Simulation summary

formula, space group, method, remark, result
orthorhombic BaIn2Te4, Cccm, r2SCAN+rVV10, -, highest hole effective mass in any crystal direction 1.99 m_0; energy separation between the highest and second-highest valence bands at the VBM k-point 0.10 eV; smallest separation ΔE_min to the next band for near-edge hole states 0.02 eV; magnitude of the exchange splitting of the valence band edge 0.00 eV
rhombohedral BaPbS2, R-3m, r2SCAN+rVV10, -, highest hole effective mass in any crystal direction 0.78 m_0; energy separation between the highest and second-highest valence bands at the VBM k-point 0.78 eV; smallest separation ΔE_min to the next band for near-edge hole states 0.67 eV; magnitude of the exchange splitting of the valence band edge 0.00 eV
triclinic Ag2CuPO4, P1, r2SCAN meta-GGA, -, highest hole effective mass in any crystal direction 7.31 m_0; energy separation between the highest and second-highest valence bands at the VBM k-point 0.76 eV; smallest separation ΔE_min to the next band for near-edge hole states 0.51 eV; magnitude of the exchange splitting of the valence band edge 0.00 eV
triclinic Nd2Ge3O9, P-1, r2SCAN meta-GGA, or more, highest hole effective mass in any crystal direction 50 m_0